* K5AgCl6 (C2/m): r2SCAN+rVV10 hole mass (along [10−1]) 7.6 m_e, hole mass (along [101]) 28 m_e
* Fe4OF7 (Cm): r2SCAN+U hole mass (along c) 34 m_e
* Ru(TeO3)2 (P2_1/c): r2SCAN meta-GGA hole mass (along c) 3.8 m_e, hole mass (along b) 7.8 m_e, hole mass (normal to the bc plane) 16 m_e
* Fr2MnV2O6Br2 (Cmm2): r2SCAN+U hole mass (along a) 7.7 m_e, hole mass (along c) 12 m_e
* Rb3ReH8 (I-42m): r2SCAN meta-GGA hole mass (in the ab plane) 14 m_e, hole mass (along c) 13 m_e
* ordered Hf0.875Ti0.125O2 (P-1): r2SCAN meta-GGA hole mass (at 40° from the normal to the bc plane) 1.7 m_e, hole mass (at 38° from the normal to the ab plane) 2.1 m_e, hole mass (at 45° from the normal to the ac plane) 15 m_e
* K6O2S (C2/m): r2SCAN+rVV10 hole mass (along b) 3.5 m_e, hole mass (at 2° from a) 34 m_e
* C7H6ClNO3S (P2_1/c): r2SCAN+rVV10 hole mass (along b) 2.3 m_e, hole mass (along c) 27 m_e
* SrPbZn2F8 (I-4): r2SCAN meta-GGA hole mass (in the ab plane) 8.0 m_e, hole mass (along c) 2.2 m_e
* Na9Co2O7 (Pca2_1): r2SCAN+U hole mass (along a) 19 m_e
* LiAc(CO3)2 (C2/c): r2SCAN meta-GGA hole mass (along b) 6.0 m_e, hole mass (at 9° from a) 7.8 m_e, hole mass (at 9° from the normal to the ab plane) 13 m_e
* KH2Br (Pmmn): r2SCAN+rVV10 hole mass (along a) 1.5 m_e, hole mass (along b) 3.5 m_e, hole mass (along c) 12 m_e
* LiAuBr4 (P2_1/c): r2SCAN+rVV10 hole mass (along b) 0.77 m_e, hole mass (at 11° from the normal to the bc plane) 1.8 m_e, hole mass (at 11° from c) 4.9 m_e
* Rb4Ag2BiSb (Amm2): r2SCAN+rVV10 hole mass (along c) 2.4 m_e, hole mass (along a) 2.4 m_e, hole mass (along b) 6.0 m_e
* AgIO3 (Pbca): r2SCAN+rVV10 hole mass (along a) 3.4 m_e, hole mass (along b) 5.0 m_e, hole mass (along c) 10 m_e
* Bi2Te3 (bismuth telluride) (C2/m): r2SCAN+rVV10 hole mass (at 43° from c) 0.19 m_e, hole mass (at 43° from the normal to the bc plane) 0.77 m_e, hole mass (along b) 1.2 m_e [lab value: Bi2Te3 (R-3m): hole mass 0.09 m_e (in the basal plane, cyclotron mass, B parallel to c)]
* CsUTe2 (P63/mmc): r2SCAN+rVV10 hole mass (in the ab plane) 1.5 m_e
* VO(SeO3)·H2O (P-1): r2SCAN+U+rVV10 hole mass (at 42° from the normal to the ab plane) 25 m_e, hole mass (at 35° from c) 45 m_e
* La2O2(CO3) (lanthanum oxycarbonate) (C2/c): r2SCAN meta-GGA hole mass (along b) 1.6 m_e, hole mass (along a) 1.6 m_e, hole mass (normal to the ab plane) 8.4 m_e
* K3Er2SbTe6 (C2/m): r2SCAN+rVV10 hole mass (at 2° from a) 0.78 m_e, hole mass (along b) 0.85 m_e, hole mass (at 2° from the normal to the ab plane) 12 m_e
* KLaMo2O8 (P-3m1): r2SCAN meta-GGA hole mass (in the ab plane) 3.9 m_e, hole mass (along c) 9.3 m_e
* KRhRuCl6 (P312): r2SCAN+rVV10 hole mass (in the ab plane) 28 m_e, hole mass (along c) 14 m_e
* CdZnSn2As4 (I-4): r2SCAN+rVV10 hole mass (in the ab plane) 0.42 m_e, hole mass (along c) 0.40 m_e
* BaSrAsH (P63mc): r2SCAN+rVV10 hole mass (in the ab plane) 2.2 m_e, hole mass (along c) 2.3 m_e